Simulation summary

With HISS, we obtain for B20 PtAl (P213) (+3.6% uniaxial strain along [111]) an average DOS within approximately ±0.2 eV of the Fermi level of 0.150 states/eV per atom, a strain energy of 12.96 meV per atom and a σ_uniaxial (tensile > 0) of 7.939 GPa.
With DFT (PBEsol), we obtain for Ca₂CuNiGe₂ (P-4m2, No. 115) an average DOS within approximately ±0.2 eV of the Fermi level of 0.576 states/eV per atom, an isotropic shear modulus μ (Hill approximation) of 37.41 GPa, an aggregate Young's modulus Y (VRH) of 94.30 GPa, a C11 of 134.6 GPa, a C12 of 25.47 GPa and a C13 of 44.80 GPa.
Calculations on CoNi₂Ga (P4/mmm, No. 123) (-1% [001] uniaxial strain) with DFT (PBEsol) yield an average DOS within approximately ±0.2 eV of the Fermi level of 1.087 states/eV per atom, a mean Fermi velocity ⟨vF⟩ of 2.056 10⁵ m/s, a spin polarization P close to the Fermi level of -70.46 %, a largest single-site spin moment (m_max) of 1.250 μ_B, a strain energy of 0.545 meV per atom and a σ_uniaxial (tensile > 0) of -1.463 GPa.
With OFR2, we obtain for Hf₄AuGaN₂ (P-6m2, No. 187) an average DOS within approximately ±0.2 eV of the Fermi level of 0.337 states/eV per atom.